{"formula": "In2SeS", "case": "sheet", "xc": "DFT-PBEsol", "remark": "doubtful", "electron affinity [eV]": 4.5}
{"formula": "WMoTe4", "case": "2D form, ε_biax = +1.6% in plane", "xc": "PW91", "remark": "doubtful: the k-points may have missed a band edge, or a crossing of bands", "electron affinity [eV]": 4.0}
{"formula": "W3S5Se", "case": "2D form", "xc": "DFT-PBE", "remark": "doubtful", "electron affinity [eV]": 3.7}
{"formula": "Mo3S4Se2", "case": "2D form", "xc": "DFT (LDA)", "remark": "doubtful", "electron affinity [eV]": 4.0}
{"formula": "GeSb2Se4", "case": "sheet", "xc": "revPBE", "remark": "doubtful", "electron affinity [eV]": 4.8}
{"formula": "ZrSeTe", "case": "2D form, ε_biax = +2% in plane", "xc": "MS2", "remark": "doubtful", "electron affinity [eV]": 4.9}
{"formula": "Sn2Ge2Se5S3", "case": "sheet, -2.4% biaxial strain in its plane", "xc": "DFT (LDA)", "remark": "doubtful", "electron affinity [eV]": 5.8}
{"formula": "CdSn3O4", "case": "2D form, uniaxial ΔL/L0 = -2% along the in-plane direction orthogonal to a shortest lattice vector", "xc": "DFT-PBEsol", "remark": "doubtful", "electron affinity [eV]": 2.8}
{"formula": "Ga2TeSe", "case": "sheet, -0.5% biaxial strain in its plane", "xc": "DFT-PBE", "remark": "doubtful", "electron affinity [eV]": 4.3}
{"formula": "BiSbSe3", "case": "2D form", "xc": "vdW-DF-cx", "remark": "doubtful", "electron affinity [eV]": 4.9}
{"formula": "CaH2O2", "case": "2D form", "xc": "DFT (r2SCAN)", "electron affinity [eV]": 0.8}
{"formula": "Al4TeSe2S", "case": "sheet", "xc": "DFT (LDA)", "remark": "doubtful", "electron affinity [eV]": 4.2}